CCSD(T)//PBE0-D3(BJ) predicts that the gas-phase reaction In(OMe) → In + OMe (remark: not checked against measurements; spin-orbit coupling is treated only roughly) has a bond dissociation enthalpy at 298 K of 333.6 kJ/mol.
ωB97M-V//PBE0-D3(BJ) gives the gas-phase reaction CuCp(CO) → CuCp + CO (remark: this method missed its lab check; unsure, as CCSD(T) disagrees) a bond dissociation enthalpy at 298 K of 173.5 kJ/mol, a Gibbs free energy of reaction at 298 K and 1 bar of 128 kJ/mol, a Gibbs free energy of reaction at 500 K and 1 bar of 95 kJ/mol and a Gibbs free energy of reaction at 700 K and 1 bar of 63 kJ/mol.